DFT results

Calculations on a B_Si-Cᵢ pair in c-Si (0 charge state, S = 1/2, near-C2v symmetry) with HSE06 yield a net spin on all the B atoms of 0.00 electrons, a net spin on all the C atoms of 0.56 electrons and a net spin on all the Si atoms of 0.44 electrons. Calculations on the B_Si defect in beta-Si₃N₄ (q = 0, S = 1/2, approximate Cs symmetry) with DD-PBE0 on HSE06 geometries yield a net spin on all the B atoms of -0.01 electrons, a net spin on all the N atoms of 1.01 electrons and a net spin on all the Si atoms of 0.00 electrons.